Simulation summary

Crystal	Symmetry	System	Method	Remark	Substitution energy E_sub [eV]
fcc Ir	Fm-3m	Pt substituting for Ir, 1 in 27	PET-OMat-S (machine-learned potential)	-	0.18
Bi2Ge3O9	P63/m, no. 176	Mn atom occupying a Bi lattice site, 1 out of 4	r2SCAN+rVV10	-	-0.12
wolframite-type ScTaO4	P2/c, no. 13	Al atom occupying a Ta lattice site, 1 out of 4	MACE-MPA-0 (machine-learned potential)	-	5.39
Hf2Ir	Fd-3m	Ti substituting for Hf (6-fold site), 1 in 16	DFT-PBEsol	-	-0.12
In3Ga2P5	Cm, no. 8	Cd atom occupying an In lattice site (site 1 of 3), 1 out of 9	DFT-HSE06	doubtful: it includes the strain energy of another functional's geometry	1.45
alpha-SnO	-	C atom occupying an O lattice site, 1 out of 16	DFT-HSE06	doubtful: it includes the strain energy of another functional's geometry	6.22
Hf3Pd3Zn2	P63/mcm, no. 193	In atom occupying a Zn lattice site, 1 out of 8	DFT-PBEsol	-	-0.02
Ge3N4	P31c	Mn substituting for Ge (site 2 of 2), 1 in 12	optPBE-vdW	doubtful: it includes the strain energy of another functional's geometry	0.86
Sc4CSb2	I4/mmm	Sn substituting for Sb, 1 in 10	BEEF-vdW	doubtful: it includes the strain energy of another functional's geometry	0.33
Cu2ZnSiS2Se2	Fmm2	Ga substituting for Si, 1 in 4	DFT-HSE06	doubtful: it includes the strain energy of another functional's geometry	0.36
tetragonal Cu2CdGeSe4	-	Ru atom occupying a Cd lattice site, 1 out of 4	SCAN+rVV10	doubtful: it includes the strain energy of another functional's geometry	2.35
YRuSi	P4/nmm, no. 129	Pd atom occupying a Ru lattice site, 1 out of 8	DFT-r2SCAN	-	-0.23
CdGa5Al5O16	Cm, no. 8	Zn atom occupying a Ga lattice site (site 3 of 4), 1 out of 5	MACE-MPA-0 (machine-learned potential)	-	2.09
YV2Pd9	P4/mmm, no. 123	Au atom occupying a Pd lattice site (site 2 of 4), 1 out of 18	PET-OMat-S (machine-learned potential)	-	0.22
ZrPtGe	P63mc, no. 186	Ga atom occupying a Ge lattice site, 1 out of 12	r2SCAN+SOC	doubtful: it includes the strain energy of another functional's geometry	-0.33
chalcopyrite CdGeP2	I-42d	Co substituting for Ge, 1 in 8	DFT (LDA)	doubtful: it includes the strain energy of another functional's geometry	1.02